Ga₂ScPO₇ in No. 8 by PBE (remark: doubtful: it includes the strain energy of another functional's geometry) → energy of mixing from Ga3PO7 and Sc3PO7 in the R3m structure 1.137 meV/atom